Calculated properties

DFT-PBEsol run on tetragonal NpAsSe in P4/nmm, No. 129, V(As)[0] center, 24-atom supercell finished: electronic DOS in a window of about ±0.4 eV centered on the Fermi energy = 2.002 states/eV per atom, spin polarisation in the vicinity of the Fermi level = 90.98 %, largest on-site spin moment = 3.405 μ_B
hybrid DFT (HSE06) run on hexagonal Mg4In3 in P6_3/m, No. 176, Si(In) center, 5.56% Si substitution finished: electronic DOS in a window of about ±0.4 eV centered on the Fermi energy = 0.361 states/eV per atom
r2SCAN+SOC run on hexagonal Ti3Ir2Ga3 in P-62m, No. 189, Ga(Ti)[0] center, 24-atom supercell finished: electronic DOS in a window of about ±0.4 eV centered on the Fermi energy = 0.436 states/eV per atom
MVS run on Ca4PdAg in P4/mmm, neutral Ag-on-Pd antisite, 24-atom cell finished: electronic DOS in a window of about ±0.4 eV centered on the Fermi energy = 0.614 states/eV per atom